A film, in (001) orientation, of RuCoSi$_2$ (thickness ~9 Å, Ir replacing the outermost Ru atoms) was studied in LDA, where its calculated band-gap energy equals 0.0 eV.
R8 Ge (R-3) was studied in GGA-PBE, where its calculated band-gap energy equals 0.0 eV.
Within HSE06@PBE, the (010) surface of InGaAl2P4 (Cm) (9.8 Å film) is found to have a calculated band-gap energy of 1.7 eV.
HfTi2Zr3N4 (Cm) was studied in PW91, where its calculated band-gap energy equals 0.0 eV.
The (110) surface plane of YInN$_2$ (P4/mmm, tetragonal) (9.5 Å slab) was studied in GGA-PBEsol, where its calculated band-gap energy equals 0.0 eV.
In the lab, SiC (F-43m) shows a band gap of 2.4 eV (3C, indirect). Within HSE06@PBE, 3C-SiC is found to have a calculated band-gap energy of 2.3 eV.
The (010) surface plane of Ta$_3$CN$_2$ (Amm2, orthorhombic) (18.3 Å slab) was studied in WC, where its calculated band-gap energy equals 0.0 eV.
In experiments on bulk Si3N4 (amorphous), the band gap is 5.0 eV (298 K). Within HSE06@PBE, the (0001) surface plane of beta-Si$_3$N$_4$ (4.4 Å slab) is found to have a calculated band-gap energy of 2.6 eV.